DFT results

MoCl2 on Si-terminated tetragonal MoSi2(112) by rev-vdW-DF2 => shortest interfacial Mo–Si bond, adsorbate Mo to surface Si 2.48 Å, minimum Mo-Mo bond length between adsorbate and surface 3.21 Å, shortest interfacial Cl–Si bond, adsorbate Cl to surface Si 2.27 Å, r(Mo–Cl) within the adsorbate 2.58 Å